Calculations on the (101) surface of MgBe2Te3 (Cc) with r2SCAN+rVV10 yield a semilocal EA of 3.19 eV and an ionization potential (semilocal DFT) of 5.56 eV.